DFT results

BEEF-vdW on rev-vdW-DF2 geometries gives an ordered monolayer of the thiol C18H38S (R-SH → RS* + ½ H2, R = octadecyl) on bare Cu(100) (4.51 molecules per nm², 2 per cell) (remark: not checked against measurements) a work function of the uncoated surface of 4.73 eV.